With PET-OMAD-S (machine-learned potential), we obtain for NbTiC (space group R3m) a Voigt–Reuss–Hill shear modulus of 51.75 GPa, a Hill Young's modulus EH of 140.6 GPa, a single-crystal elastic constant C11 of 310.0 GPa, a single-crystal elastic constant C12 of 102.9 GPa, a single-crystal elastic constant C13 of 113.0 GPa and a single-crystal elastic constant C33 of 222.7 GPa. Calculations on MgH2 (space group Pnma) with GGA-PBEsol yield a Voigt–Reuss–Hill shear modulus of 33.31 GPa, a Hill Young's modulus EH of 85.58 GPa, a νH of 0.284, a longitudinal sound velocity vl (polycrystalline) of 7.836 km s⁻¹ and a polycrystalline shear wave velocity of 4.300 km s⁻¹. With PET-OMat-S+D3(BJ) (machine-learned potential), we obtain for BaCaPBr (space group R3m) a Voigt–Reuss–Hill shear modulus of 18.84 GPa, a Hill Young's modulus EH of 47.41 GPa, a single-crystal elastic constant C11 of 61.13 GPa, a single-crystal elastic constant C12 of 19.89 GPa, a single-crystal elastic constant C13 of 20.97 GPa and a single-crystal elastic constant C33 of 49.42 GPa. Calculations on MgCdZn2S4 (space group I-4) with PET-OMat-S (machine-learned potential) yield a Voigt–Reuss–Hill shear modulus of 25.12 GPa, a Hill Young's modulus EH of 66.24 GPa, a largest normal-mode wavenumber at the simulation cell's Brillouin-zone center of 329.6 cm-1, a mixing energy relative to CdZnS2 and MgZnS2 in the I-42d structure of 0.344 meV per atom, a νH of 0.319 and a longitudinal sound velocity vl (polycrystalline) of 5.061 km s⁻¹.